Simulation summary

[optB88-vdW//rev-vdW-DF2] CH2CH on Ir(100) (remark: the same calculation in rev-vdW-DF2 missed its lab check; some starts fell apart, so it may be short-lived): energy of formation from CH4(g) and H2(g) = 1.05 eV
[optB88-vdW//rev-vdW-DF2] atomic Ru adsorbed on Ru/Si-terminated CsCl-type RuSi(110) precovered with 14.4 Ru per nm², lateral cell area: 0.97 nm² (remark: the same calculation in rev-vdW-DF2 missed its lab check on clean surfaces; the surface itself rearranges; the program warned about an electronic state): formation energy relative to Ru(s) = -0.16 eV, E_ads − E_ads(clean surface), positive if weaker = -1.93 eV
[r2SCAN] interstitial H in the Al2O3/Si(001) interface region, 0.5 Å into the amorphous Al2O3 from interface 1, the upper (001) face of Si against Al2O3, bonded to 1 O at charge +1, bonded to 1 Al at charge -1, Fermi level at the VBM of Si, against H2 molecules (remark: one site in one model; not checked against measurements): E^f (q = -1) = 1.31 eV
[rev-vdW-DF2] Zr(CH3C(CH2)CH3)F3 adsorbed on Al-terminated D023-ZrAl3(110) (remark: this method missed its lab check): formation energy (reference phases: Zr(s), CH4(g), HF(g), H2(g)) = -4.08 eV
[RPBE//rev-vdW-DF2] Ru(CH3C(CH2)CH3)Cl3 adsorbed on the Al/Ru-terminated RuAl(110) surface (remark: the same calculation in rev-vdW-DF2 missed its lab check): formation energy (reference phases: Ru(s), CH4(g), HCl(g), H2(g)) = 2.56 eV
[r2SCAN+rVV10//rev-vdW-DF2] additional H adatom on Al/Co-terminated CoAl(110) already covered with 6.6 H per nm², lateral cell area: 0.91 nm² (remark: the same calculation in rev-vdW-DF2 missed its lab check on clean surfaces; the slab's lower magnetic state isn't used): E_f [reference species: H2(g)] = -0.72 eV, E_ads − E_ads(clean surface), positive if weaker = 0.13 eV
[DD-PBE0] interstitial fluorine in amorphous indium gallium zinc oxide (In:Ga:Zn = 5:1:3), at a site where it rests at charge -1 as a fluoride ion, with F bonded to Ga at 2.10 Å, In at 2.33 Å, Zn at 2.35 Å, In at 2.48 Å, Fermi level at the conduction band minimum, against ½F2 (remark: a learned potential made the glass; not checked against measurements; one site in one model): defect formation energy E^f[X^q] for q = -1 = -3.53 eV
[r2SCAN+rVV10//rev-vdW-DF2] N(CH3)2 adsorbed on Al-terminated Al3Ta(110) precovered with 17.2 Al per nm², 1.4 nm² cell (remark: the same calculation in rev-vdW-DF2 missed its lab check on clean surfaces): ΔE_form with CH4, NH3 and H2 gases as the energy reference = 0.76 eV, E_ads − E_ads(clean surface), positive if weaker = -0.07 eV
[HSE06] P vacancy near the interface between HfO2 and In-terminated InP(001), 8.0 Å into the InP from interface 1, the upper cation-terminated (001) face of InP against HfO2, at a site bonded to 4 In, Fermi level at the VBM of InP, against black P (remark: one site in one model; not checked against measurements): E^f (q = 0) = 2.94 eV, E^f (q = -1) = 3.88 eV
[HSE06] vacant Si site near the interface between a pseudomorphic Si0.5Ge0.5 layer and its Si(001) substrate, 4.8 Å into the Si from interface 1, at a site bonded to 4 Si, Fermi level at the VBM of Si0.5Ge0.5, against Si (remark: one site in one model; not checked against measurements): E^f (q = +1) = 4.56 eV, E^f (q = 0) = 4.22 eV, E^f (q = -1) = 4.45 eV, E^f (q = -2) = 4.77 eV
[HSE06] Sc on Hf's site near the interface of monoclinic HfO2(001) on amorphous SiO2, 1.1 Å into the monoclinic HfO2 from interface 2, at a site bonded to 7 O, Fermi level at the VBM of monoclinic HfO2, against hcp Sc and hcp Hf (remark: one site in one model; a hybrid's energy for a metal is a doubtful reference; not checked against measurements): E^f (q = +1) = 1.43 eV, E^f (q = 0) = 2.71 eV, E^f (q = -1) = 3.98 eV
[DD-PBE0] interstitial O in amorphous InGaZnO4 of low density (5.24 g/cm³), at a site where it rests at charge 0 as a peroxide ion, with O bonded to Ga at 1.93 Å, Zn at 2.25 Å, In at 2.48 Å, and O bonded to Zn at 2.11 Å, In at 2.15 Å, Zn at 2.38 Å, Fermi level at the conduction band minimum, against ½O2 (remark: a learned potential made the glass; not checked against measurements, and a related check on crystals missed; one site in one model; includes a lasting rearrangement of the glass): defect formation energy E^f[X^q] for q = -2 = -2.90 eV
[r2SCAN+rVV10//rev-vdW-DF2] Rh(PF3)2 adsorbed on silicon-terminated RhSi(011) with the MnP structure (lattice axes b < a < c) and a precoverage of 12.6 Si per nm², lateral cell area: 1.58 nm² (remark: the same calculation in rev-vdW-DF2 missed its lab check on clean surfaces; the search may have missed a lower arrangement of the layer): formation energy (reference phases: Rh(s), HF(g), PH3(g), H2(g)) = -6.16 eV, E_ads − E_ads(clean surface), positive if weaker = 0.23 eV
[HSE06] interstitial H near the HfO2/In-terminated InAs(001) interface, 4.7 Å into the amorphous HfO2 from interface 2, the lower cation-terminated (001) face of InAs against HfO2, bonded to 1 O at charge +1, bonded to 2 Hf at charge -1, Fermi level at the VBM of InAs, against H2 molecules (remark: one site in one model; not checked against measurements): E^f (q = +1) = -0.55 eV, E^f (q = 0) = 2.32 eV, E^f (q = -1) = 1.85 eV
[r2SCAN+rVV10//rev-vdW-DF2] CN adsorbed on Ni/Si-terminated NiSi(111) (remark: the same calculation in rev-vdW-DF2 missed its lab check): ΔE_form with CH4, NH3 and H2 gases as the energy reference = 2.24 eV
[optB88-vdW//rev-vdW-DF2] Co(CH3N(CH2)CH2CH2N(CH3)CH3)Cl2 fragment on the cobalt/Si-terminated CoSi2(110) surface (remark: the same calculation in rev-vdW-DF2 missed its lab check; some starts fell apart, so it may be short-lived): formation energy w.r.t. Co(s) + CH4(g) + NH3(g) + HCl(g) + H2(g) = 2.22 eV